A Be$_{\mathrm{Mg}}$ center in ordered Rb$_{0.5}$Na$_{0.5}$MgBi [P4mm] (1 in every 8 substituted) was studied in LDA (remark: doubtful: it includes the strain energy of another functional's geometry), where its substitution energy equals 1.6 eV.

Cs2CaZn2Se3S [Cm] was studied in PET-OMAD-S+D3(BJ) (machine-learned potential), where its energy of formation equals -1.3 eV/atom.

the Pd$_5$Au (010) surface [C2/m] (film thickness 4.1 Å) was studied in r²SCAN, where its work function equals 4.5 eV.

Within HSE, Ta$_5$Cu$_4$Ge$_4$ [I4/m] (remark: doubtful: it includes the strain energy of another functional's geometry) is found to have an energy of formation of -0.3 eV/atom.

Within r²SCAN, Ta substituting for Nb (site 3 of 3) in Nb3Si5C8 [P3m1] (8.33% Ta) is found to have a lattice constant a of 3.184 Å, a lattice constant c of 21.59 Å, a mean distance from the doped site to its 4 nearest neighbours of 2.072 Å and a change in volume per atom of -0.015 %.

Within EAM (force field), TiNi$_5$ [F$\bar{4}$3m] is found to have a volume of 12 Å³/atom.

Within r²SCAN, the HfRuSi (100) surface [Pnma] (film thickness 15.9 Å) is found to have a density of states within about 0.2 eV of the Fermi level of 0.519 states/eV per atom.

Within r2SCAN+SOC, Ba$_{12}$AlZn$_2$ [I4/m] (remark: doubtful: it includes the strain energy of another functional's geometry) is found to have an energy of formation of -0.1 eV/atom.

the ScCr$_6$Ge$_6$ (10$\bar{1}$1) surface [P6/mmm] (film thickness 3.8 Å) was studied in GGA-PBEsol (remark: doubtful: the cells may be in different spin or electronic states, so their differences needn't come from the stated change), where its density of states within about 0.2 eV of the Fermi level equals 0.535 states/eV per atom.

LaTiNi$_2$Ge$_2$ [P$\bar{3}$m1] was studied in r²SCAN, where its energy of formation equals -0.8 eV/atom.

Within PET-OMAD-S (machine-learned potential), TaGeSb [P4/nmm] (remark: without LO-TO splitting) is found to have a top optical phonon of 227 cm-1.

Within OFR2, a B$_{\mathrm{i}}^{0}$ center in Sc$_4$BBrCl$_4$ [C2/m] (30-atom cell, chemical potentials of the pure elements) (remark: doubtful: it includes the strain energy of another functional's geometry) is found to have a defect formation energy of 1.2 eV.

the Y$_2$GaSi$_2$ (100) surface [Immm] (film thickness 6.0 Å) was studied in r²SCAN, where its mean distance to the nearest neighbour equals 2.686 Å, its distance between the film's outermost nuclei equals 4.060 Å and its shortest distance between two atoms equals 2.416 Å.

the ordered ScPtGa$_{1.5}$Al$_{0.5}$ (010) surface [Cm] (film thickness 8.4 Å) was studied in GGA-PBEsol, where its work function equals 4.4 eV.

Within optPBE-vdW, the (010) surface of Pb5CdSe6 [C2/m] (19.1 Å film) is found to have an ionization energy of 4.8 eV.

Within SevenNet-0 (machine-learned potential), FeBiO$_4$ [I4$_1$md] is found to have a volume of 13 Å³/atom.

A Ga$_{\mathrm{Si}}$ center in Ge$_5$Si [P$\bar{6}$m2] (1 in every 8 substituted) was studied in r²SCAN, where its calculated gap between filled and empty levels equals 0.000 eV.

Within GGA-PBEsol, a Cd$_{\mathrm{Ag}}$ center in Ca$_3$Ag$_2$Zn [C2/m] (1 in every 8 substituted) is found to have a density of states within about 0.4 eV of the Fermi level of 0.706 states/eV per atom.

Within HSE, Se substituting for Bi in Bi2Si3O9 [P63/m] (1 in 4) is found to have a calculated widest gap near the Fermi level of 3.237 eV, a calculated gap between filled and empty levels of 1.149 eV, a net spin moment of the cell of 1 μB and a largest spin moment on one atom of 0.479 μB.

Within r2SCAN+SOC, a V$_{\mathrm{Ti}}^{0}$ center (site 1 of 2) in ordered Hf$_{0.5}$Ti$_{1.5}$NbC$_3$ [C2/m] (36-atom cell, chemical potentials of the pure elements) (remark: doubtful: it includes the strain energy of another functional's geometry) is found to have a defect formation energy of 7.6 eV.

the La$_4$HfAs$_5$ (110) surface [I4] (film thickness 13.3 Å) was studied in r2SCAN+SOC (remark: doubtful: it includes the strain energy of another functional's geometry), where its surface energy equals 1.0 J/m2.

A V$_{\mathrm{O}}^{0}$ center (site 2 of 7) in BaCuP$_2$O$_7$ [P$\bar{1}$] (44-atom cell, chemical potentials of the pure elements) was studied in GGA-PBEsol, where its defect formation energy equals 4.1 eV.

A Ge$_{\mathrm{Mo}}^{0}$ center (next to 10 Si) in ordered W$_{0.5}$Mo$_{0.5}$Ge$_{0.25}$Si$_{1.75}$ [P4mm] (48-site supercell) was studied in optPBE-vdW, where its density of states within about 0.4 eV of the Fermi level equals 0.213 states/eV per atom.

the La$_2$NiGa$_6$ (111) surface [Fm$\bar{3}$m] (film thickness 5.1 Å) was studied in r²SCAN, where its work function equals 2.9 eV.